Simulation summary

1. GeTiO₃ in Amm2: PBE average volume per atom 12.6 Å^3/atom
2. GaAlAsSb in P3m1, -1.5% biaxial strain in the (0001) plane: PET-MAD-S 1.6 (machine-learned potential) strain energy 4.661 meV per atom, direction-averaged in-plane stress σip (positive for tension) -1.951 GPa
3. copper chromium disulfide in R3̄m: TPSS electron effective mass m* 0.84 m_e
4. Si₅C in I4̄m2, uniaxial strain ∥ [001]: -1%: r2SCAN calculated bandgap 0.00 eV
5. LaYAl₂O₆ in P4/mmm, (001) plane strained biaxially by +1.5%: MACE-MPA-0 (machine-learned potential) average volume per atom 10.9 Å^3/atom
6. Ga₂AlSbAs₂ in Imm2: GW (G0W0 from PBEsol) calculated minimum direct band gap 1.184 eV
7. LaPb2TaO6 in C2/m, -2.4% biaxial strain in the (001) plane: r2SCAN average volume per atom 15.3 Å^3/atom
8. MnPt4Ni3 in P4mm: PET-OMat-S (machine-learned potential) average volume per atom 13.7 Å^3/atom
9. FeMnCuNi in Pmmm: PW91 (remark: not the ground state) magnetization M 1.53 Bohr magnetons per atom
10. CsCuTiN₂ in P4̄m2: PBEsol enthalpy of formation -0.63 eV atom⁻¹
11. Hf₂Zr₂NbN₅ in I4/mmm, pressurized to 10 GPa: LDA mean density of states in a window of roughly ±0.2 eV centred on EF 0.297 states/eV per atom
12. PdNi in C2/m: PBEsol average volume per atom 12.6 Å^3/atom